formula & space group & system & method & remark & result \\
\hline
gas-phase dissociative electron attachment e⁻ + SeMe(NCO) → SeMe⁻ + NCO & - & - & ωB97M-V//ωB97X-D3(BJ) & not checked against measurements & thermodynamic threshold energy at 0 K 0.90 eV \\
amorphous In-Zn-O with In:Zn = 1:3 & - & O atom (bonded to 1 In and 3 Zn; 2.71 Å from the defect) at an O vacancy holding two H (charge 0; as two H on metals; the missing O was bonded to 2 In and 2 Zn; nearest metals Zn at 1.9 Å, Zn at 2.3 Å, In at 2.4 Å, In at 2.6 Å and Zn at 2.7 Å) & LAK on r2SCAN geometries & such values missed their lab check; a learned potential made the glass; includes a lasting rearrangement of the glass & C_Q(¹⁷O) 1.84 MHz \\
gaseous SiH(CH3)2(NHNH2) & - & - & ωB97X-D3(BJ) & - & total dipole moment 1.72 D \\
a-InGaZnO (In:Ga:Zn = 4:1:1) & - & O atom (bonded to 2 In and 1 Ga; 3.46 Å from the defect) at interstitial H (charge -1; as a hydroxyl; nearest metals Ga at 2.5 Å, Zn at 2.7 Å, In at 2.7 Å, Zn at 3.1 Å and In at 3.2 Å) & r2SCAN & not checked against measurements; a learned potential made the glass; it may ionize in a larger cell; metals trap two of the electrons, and in HSE06 such forms are almost never as stable as charge +1; without the cell's charged background, about 0.2 eV higher per unit of positive charge; with the core hole its sign may differ & initial-state O 1s core-level binding energy shift relative to the O average in the defect-free film -0.46 eV; O 1s binding energy shift without final-state effects, relative to the same atom in the absence of the defect 0.15 eV \\
model SiOCH: methylated a-SiO2, 2.8 Si-CH3 nm⁻², 1.4 OH nm⁻² & - & inhibitor layer of butylphosphonic acid (bound by BuPO3H2 + OH* → PC4H10O3* + H2O), simulation cell cross-section 1.45 nm² & optB88-vdW//r2SCAN+rVV10 & r2SCAN+rVV10 missed its lab check on layers' densities and losses; another form might fill its gaps; one patch of a glass that a learned potential made; the slab may have a lower form & areal density at saturation (limit: no sites left, or further molecules bound more than 0.6 eV less strongly than the first) 0.7 molecules per nm² \\
MgO & - & Pd in an interstitial position (Pd_i) & DD-RSH-CAM & - & nearest-neighbour Pd–O distance, charge state +3 1.89 Å; nearest-neighbour Pd–O distance, charge state +2 1.89 Å; nearest-neighbour Pd–O distance, charge state +1 1.94 Å; nearest-neighbour Pd–O distance, charge state 0 1.96 Å; nearest-neighbour Pd–O distance, charge state -1 2.22 Å \\
SiO/Ir(211) & - & - & rev-vdW-DF2 & - & ΔZPE_ads 0.06 eV; q_Bader(ads) 0.39 e; adsorption-induced work function change at a coverage of one adsorbate per 1.09 nm² 0.19 eV; highest unscaled harmonic adsorbate frequency ω_max 869 cm⁻¹ \\
Si dangling bond backed by two O and one Si near the SiO2/Si(111) interface & - & 1.4 Å into the amorphous SiO2 from interface 1, total charge 0, reaction: Si• + NH3 → Si-NH2 + H & HISS & one path at one site in one model; the released atom ends up bonded, not free; an end point may not be fully relaxed; the path dips below its end; not checked against measurements & total-energy change from initial to final state -0.91 eV \\
amorphous InGaZnO4 of low density (5.53 g/cm³) & - & O atom (bonded to 2 In, 1 Ga and 1 Zn; 3.89 Å from the defect) at interstitial H (charge -1; as H on metal; nearest metals In at 1.9 Å, In at 2.0 Å, In at 3.6 Å, In at 3.7 Å and In at 3.7 Å) & r2SCAN & not checked against measurements; a learned potential made the glass; usually not the lowest form at this charge; without the cell's charged background, about 0.2 eV higher per unit of positive charge; with the core hole its sign may differ & initial-state O 1s core-level binding energy shift relative to the O average in the defect-free film -0.07 eV; O 1s binding energy shift without final-state effects, relative to the same atom in the absence of the defect -0.04 eV \\
CoCp(CO)2 adsorbed on Si-terminated CoSi2(111) precovered with 16.1 Si per nm² & - & cell cross-section 1.49 nm^2 & rev-vdW-DF2 & - & shortest Co–Si bond length between adsorbate and surface 2.33 Å; shortest C–Si bond length between adsorbate and surface 2.08 Å; longest intra-adsorbate Co-C bond length 2.15 Å; maximum C-C bond length within the adsorbate 1.43 Å; longest intra-adsorbate C-O bond length 1.19 Å \\
B-doped wurtzite Al0.67Sc0.33N with B on 8.33% of cation sites & - & (0001) layer biaxially strained by -3%, one quasi-random Al28Sc16B4N48 structure, one polar domain & r2SCAN & not checked against measurements & stiffness tensor element c11 320 GPa; stiffness tensor element c12 169 GPa; stiffness tensor element c13 126 GPa; stiffness tensor element c33 252 GPa; stiffness tensor element c44 74 GPa \\
Co at the Rh/TiN coincidence phase boundary with (111) planes facing each other and N-terminated TiN & - & substitution at the most compressed Rh site, coverage one solute per 1.00 nm², 16 and 13 surface cells matched, relative rotation 13.9°, TiN strained -0.4% and -0.4% & r2SCAN & not checked against measurements; an idealized interface, with no sites tried inside the TiN & energy change on moving the solute from a substitutional site in bulk Rh to the segregation site -0.42 eV \\
RuF4 adsorbed on Ru/Si-terminated CsCl-type RuSi(110) & - & - & detailed balance with unit sticking on rev-vdW-DF2 & this method missed its lab check on binding energies & log₁₀ of the desorption rate coefficient in s⁻¹ at 200 °C -20.2; log₁₀ of the desorption rate coefficient in s⁻¹ at 300 °C -13.4; log₁₀ of the desorption rate coefficient in s⁻¹ at 400 °C -8.6 \\
reaction FeBr(CO)(g) → FeBr(g) + CO(g) & - & - & B2GP-PLYP-D3(BJ)//ωB97X-D3(BJ) & not checked against measurements; a ground state's spin is unsure & BDE at 0 K 1.88 eV \\
m-phase HfO2(001) on an amorphous SiO2 layer & - & O vacancy with added 2 H (charge +4; 0.9 Å into the amorphous SiO2 from the interface; nearest its centre are H at 1.0 Å, O at 1.5 Å and O at 1.8 Å) in a stack & PBEsol on HSE06 geometries & atoms' shifts narrowly missed their lab check; one small model of the interface; includes a wider rearrangement of the stack; atoms move off their sites; the passivant doesn't stay bonded at the defect; the defect has rebonded away from its first site & initial-state O 1s XPS shift produced by the defect at a single atomic site 3.0 Å from its center 0.99 eV; initial-state Si 2p XPS shift produced by the defect at a single atomic site 3.3 Å from its center 0.44 eV; initial-state Si 2p XPS shift produced by the defect at a single atomic site 3.4 Å from its center 1.09 eV; initial-state O 1s XPS shift produced by the defect at a single atomic site 3.4 Å from its center 0.57 eV; initial-state O 1s XPS shift produced by the defect at a single atomic site 3.6 Å from its center 3.80 eV; initial-state Hf 4f XPS shift produced by the defect at a single atomic site 3.7 Å from its center 1.05 eV \\
regular Zn–O bond near the interface between amorphous InGa3Zn2O8 and amorphous Al2O3 on top of it & - & 0.5 Å into the amorphous InGa3Zn2O8 from interface 2, total charge 0, reaction: among the atoms of Zn-O + H2O, a step that breaks O-Al, Al-O and O-H and forms In-O, O-Al and O-H & RPBE + transition-state theory with a kT/h prefactor & one path at one site in one model; a more direct path may be much lower; not checked against measurements & base-10 logarithm of the zero-point-corrected forward rate in s⁻¹ at 125 °C 6.7; base-10 logarithm of the zero-point-corrected forward rate in s⁻¹ at 400 °C 9.4; common logarithm of the zero-point-corrected back-reaction rate in s⁻¹ at 125 °C 9.0; common logarithm of the zero-point-corrected back-reaction rate in s⁻¹ at 400 °C 10.9 \\
CH3C(CH3)NH/Mo(111) & - & - & detailed balance with unit sticking on r2SCAN+rVV10//rev-vdW-DF2 & the same calculation in rev-vdW-DF2 missed its lab check on binding energies & log₁₀ of the desorption rate coefficient in s⁻¹ at 200 °C -6.7; log₁₀ of the desorption rate coefficient in s⁻¹ at 300 °C -2.4; log₁₀ of the desorption rate coefficient in s⁻¹ at 400 °C 0.6 \\
the aqueous cleavage of the Si-C bond of Si(OH)3-CH2SiH3 (a cluster model of SiC or SiCO) by HF & - & 2 further explicit waters, etchant at 1 mol/L, an alternative to the lowest path found, associative path & r2SCAN-D4/SMD//B3LYP-D4 & this method missed its lab check & activation free energy at 25 °C (largest rise from the reactants or any earlier minimum) 148.4 kJ/mol \\
PtSi(011) (axes b < a < c), Si-terminated, with an atomic I adlayer & - & cell cross-section 1.58 nm^2 & rev-vdW-DF2 & not checked against measurements; at best metastable in rev-vdW-DF2; lies above a mixture of thinner and denser layers in rev-vdW-DF2 & E_f per adsorbate at 8.2 nm⁻² (average, referenced to I2(g)) -1.01 eV \\
gas-phase reaction ZnEt2 → ZnHEt + C2H4 & - & - & PBE0-D3(BJ) & - & absolute wavenumber of the transition state's imaginary normal mode 773 cm⁻¹; dTS(C-H), breaking bond 1.673 Å; dTS(Zn-C), breaking bond 2.101 Å; dTS(Zn-H), forming bond 1.663 Å \\
ZrF4 (bulk) & C2/c & etch reaction ZrF4(s) + NH3(g) → ZrF3(NH2)(g) + HF(g) & r2SCAN+rVV10 & - & overall reaction energy per removed atom 3.85 eV \\
the gas-phase dissociation SnMe2(SiH3)⁻ → SnMe(SiH3) + CH3⁻ & - & - & ωB97M-V//ωB97X-D3(BJ) & not checked against measurements & fragmentation energy at 0 K 3.67 eV \\
O2 as a molecular interstitial in an amorphous oxide with cation composition In:Ga = 2:1 & - & next to a void, where at charge 0 it settles as molecular O2 in the triplet state, both O atoms lacking bonds to metal cations & HSE06 (relaxed in HSE06) & a learned potential made the glass; not checked against measurements, and a related check on crystals missed; one site in one model & trap depth Ec − Et (0/-2) 0.08 eV; trap depth Ec − Et (0/-1) 0.46 eV; trap depth Ec − Et (-1/-2) -0.29 eV \\
solid Ga(CH5N)H3 (CH5N has SMILES CN) & - & molecular crystal, space group C2/c, 4 formula units per primitive cell & PBE0-D4//rev-vdW-DF2 & the same calculation in rev-vdW-DF2 missed its lab check on differences between like compounds; melting and decomposition are ignored; this method overstates metal-organics' vapor pressures, on average over tenfold & base-10 logarithm of the vapor pressure in Pa at 0 °C -1.0; base-10 logarithm of the vapor pressure in Pa at 25 °C 0.4; base-10 logarithm of the vapor pressure in Pa at 50 °C 1.4; base-10 logarithm of the vapor pressure in Pa at 100 °C 3.2; temperature giving 1 Torr saturation vapor pressure over the solid 341 K \\
the aqueous equilibrium [Sc(H2O)7]³⁺ + H2PO4⁻ ⇌ [Sc(H2PO4)(H2O)5]²⁺ + 2 H2O & - & ligand, in any protonation state: phosphate & ωB97M-V/SMD//B3LYP-D4 with 12 explicit outer waters plus a DLPNO-CCSD(T) correction found without them & the same calculation in ωB97M-V/SMD missed its lab check; the method's mean absolute error on like measurements is 2.3 log units & log stability constant (log₁₀ K) at 25 °C 4.5 \\
PdO2 & P42/mnm & - & r2SCAN+rVV10//rev-vdW-DF2 & not checked against measurements; counts from a falsely ferromagnetic state of an element; has imaginary modes; open d shells are described poorly without a U & ΔEf -0.45 eV/atom \\
the reaction SiH(CH3)3* → SiH(CH3)2* + CH3* on Ni(111) & - & - & rev-vdW-DF2 & it probably has a faster way to split & dTS(Si-C), breaking bond 2.14 Å; TS imaginary mode frequency with a frozen slab (absolute value) 248 cm⁻¹; total net Bader charge of the adsorbed species in the TS geometry -0.03 e; zero-point energy correction to the forward activation energy -0.08 eV \\
reaction Ru(PhEt)(chd)* + O* → Ru(cyclo[CH2CHCHCHCHCH])(PhEt)* + OH* on Ru(0001) & - & PhEt: ethylbenzene, chd: 1,3-cyclohexadiene & r2SCAN+rVV10//rev-vdW-DF2 & the same calculation in rev-vdW-DF2 missed its lab check & ETS − EIS, with the reactants adsorbed separately as the initial state 2.18 eV \\
the gas-phase reaction Hf(tBu)Cl3 → HfHCl3 + Me2C=CH2 & - & - & PBE0-D3(BJ) & not checked against measurements & 298 K reaction enthalpy 124.0 kJ/mol; molar reaction entropy Δ_rS_m at 298 K and 1 bar 169 J/(mol K) \\
Nd-substituted polar orthorhombic HfO2 with Nd on 6.25% of cation sites and 1.56% of the O sites vacant to compensate it & - & unstressed, one Hf30Nd2O63 SQS, +P to −P along the lowest unconstrained path located, 32 f.u. switched & HSE06 on r2SCAN+rVV10 geometries & 4f levels left out & calculated E_gap (at the transition state) 5.06 eV \\
α-Al2O3 & R-3c & Nb on Al's site, charge -1, 3 unpaired electrons, no free-carrier scattering, averaged over directions & r2SCAN + T-matrix and Boltzmann transport & this method missed its lab check on dopants that give free carriers; the defect's scattering is probably a little low; leaves out scattering by the defect's spin or reorientation & lattice thermal conductivity κL (300 K, 1e17 defects/cm³) 39.5 W/(m K); lattice component of the thermal conductivity at 300 K with 1 × 10¹⁸ defects per cm³ 39.3 W/(m K); phonon contribution to the thermal conductivity at 300 K with 1 × 10¹⁹ defects per cm³ 37.4 W/(m K); lattice contribution to the thermal conductivity at 300 K with 1 × 10²⁰ defects per cm³ 28.3 W/(m K); lattice thermal conductivity at 300 K for a defect concentration of 1 × 10²¹ cm⁻³ 13.7 W/(m K) \\
substrate-free HfO2 film 5 cation layers thick, cut parallel to the (101) plane of the non-polar Pbcn crystal & - & Miller indices referred to a 4.9 × 5.7 × 5.2 Å cell, clean surface & r2SCAN+rVV10 & not checked against measurements & d_1,2 (cation layers numbered from the surface, mean of both surfaces) 1.458 Å; d_2,3 (cation layers numbered from the surface, mean of both surfaces) 1.926 Å \\